Simulation summary

With LDA, we obtain for Ba2SeF2 (I4/mmm, No. 139) a mean electron effective mass of 1.01 electron masses.
With r2SCAN+D4, we obtain for CdAsO2Cl (P21/m, No. 11) a mean electron effective mass of 0.76 electron masses.
With r2SCAN+D3(BJ), we obtain for GaPOSe2S (P1, No. 1) (remark: doubtful) a mean electron effective mass of 0.90 electron masses.
With PBEsol+D3, we obtain for Cd2PbS2Te (P3m1, No. 156) a mean electron effective mass of 0.27 electron masses.
Calculations on Zr2Sn3S7Se3 (P3m1, No. 156) with HSE06+D3(BJ) yield a mean electron effective mass of 0.52 electron masses.
Calculations on Al2STe2 (Imm2) with WC (remark: doubtful) yield a mean electron effective mass of 0.36 electron masses.
With r2SCAN, we obtain for CuCoS2 (P21/m, No. 11) (remark: doubtful) a mean electron effective mass of 0.50 electron masses.
Calculations on ordered Sc0.5In0.5N (P-3m1, No. 164) with r2SCAN yield a mean electron effective mass of 0.44 electron masses.